{"compound": "(2×1)-reconstructed Si(100) carrying one H on every dimer atom", "system": "etch step (*Ge)2(*GeH)SiF + HF(g) + H2O(g) → (*Ge)(*GeH)SiF2 + *GeH + H2O(g) (HF breaking the Si-Ge back bond, with H2O as the proton's relay; Ge in place of three of the site's Si neighbours), simulation cell with a 1.18 nm² cross-section parallel to the surface", "method": "RPBE//r2SCAN+rVV10", "remark": "not checked against measurements", "co-adsorption energy of both molecules before reaction (negative if bound) [eV]": -0.03, "reaction energy (from the separated reactants to the separated products) [eV]": -0.25, "reaction energy (from the separated reactants to the adsorbed products, before desorption) [eV]": -0.14, "desorption energy of the gaseous product [eV]": -0.11}
{"compound": "α-cristobalite SiO2(101) with 4.9 F per nm²", "system": "etch step (*O)3SiF + HF(g) + H2O(g) → (*O)2SiF2 + *OH + H2O(g) (HF breaking the Si-O back bond, with H2O as the proton's relay), 1.63 nm² cell", "method": "HSE06-D3(BJ)//r2SCAN+rVV10 with a CCSD(T) cluster correction", "remark": "not checked against measurements", "co-adsorption energy of both molecules before reaction (negative if bound) [eV]": -0.74, "reaction energy (from the separated reactants to the separated products) [eV]": 0.20, "reaction energy (from the separated reactants to the adsorbed products, before desorption) [eV]": -0.34}
{"compound": "NH₂/NH-terminated a-Si₃N₄ (4.3 NH₂ nm⁻², 4.3 NH nm⁻²)", "system": "etch step (*N)3Si(NH2) + HF(g) + NH3(g) → (*N)3SiF + NH3(g) + NH3(g) (HF replacing NH2, with NH3 as the proton's relay), reacting Si initially has N nearest neighbors at 1.72, 1.75, 1.77 and 1.77 Å and loses its bond to the one at 1.72 Å, 1.16 nm² cell", "method": "RPBE//r2SCAN+rVV10", "remark": "not checked against measurements; a lower adsorbed state, with the proton already passed, may exist; a proton is already shared or passed in the adsorbed state; one patch of a glass that a learned potential made; one site of one small amorphous model; the surface is metastable, as it has a lower form", "co-adsorption energy of both molecules before reaction (negative if bound) [eV]": -0.55}
{"compound": "Si0.5Ge0.5(100)-(2×1), with one H on each dimer atom", "system": "etch step (*Si)2GeF2 + HF(g) + H2O(g) → (*Si)GeF3 + *SiH + H2O(g) (HF breaking the Ge-Si back bond, with H2O as the proton's relay; once the site has reacted with 1 HF), at a site where one Ge atom starts bonded to F at 1.74, F at 1.76, Si at 2.39, Si at 2.39 Å, 1.22 nm² cell", "method": "r2SCAN+rVV10", "remark": "not checked against measurements; one random arrangement of the alloy", "co-adsorption energy of both molecules before reaction (negative if bound) [eV]": -1.04, "reaction energy (from the separated reactants to the separated products) [eV]": -0.04, "reaction energy (from the separated reactants to the separated products, at the best site found) [eV]": -0.34, "reaction energy (from the separated reactants to the adsorbed products, before desorption) [eV]": -0.47}
{"compound": "H/Ge(100)-(2×1) with H-Ge-Ge-H dimers", "system": "etch step (*Ge)2(*GeH)GeH + H2O(g) + H2O(g) → (*Ge)2(*GeH)Ge(OH) + H2(g) + H2O(g) (H2O replacing H, with a second H2O as the proton's relay), computational cell spanning 1.28 nm² in the surface plane", "method": "HSE06-D3(BJ)//r2SCAN+rVV10 with a ωB97M-V cluster correction", "remark": "not checked against measurements", "co-adsorption energy of both molecules before reaction (negative if bound) [eV]": -0.62, "reaction energy (from the separated reactants to the separated products) [eV]": 0.08, "reaction energy (from the separated reactants to the adsorbed products, before desorption) [eV]": -0.47, "desorption energy of both gaseous products [eV]": 0.55}
{"compound": "monoclinic ZrO₂(1̄11) with 4.5 bridging OH nm⁻²", "system": "etch step *Zr + *OH + HF(g) + H2O(g) → *Zr-F + H2O(g) + H2O(g) (HF turning OH into H2O, with H2O as the proton's relay), simulation cell with a 1.33 nm² cross-section parallel to the surface", "method": "ωB97M-V//r2SCAN+rVV10", "remark": "not checked against measurements", "co-adsorption energy of both molecules before reaction (negative if bound) [eV]": -2.07, "reaction energy (from the separated reactants to the separated products) [eV]": -0.47, "reaction energy (from the separated reactants to the adsorbed products, before desorption) [eV]": -2.28, "desorption energy of both gaseous products [eV]": 1.81}